First-principles data

compound; symmetry; method; remark; mean electron effective mass [m_e]
trigonal Zr2CN4; P-3m1; HLE17; -; 0.77
monoclinic K2AsBr5; C2; DFT-LDA; doubtful; 0.76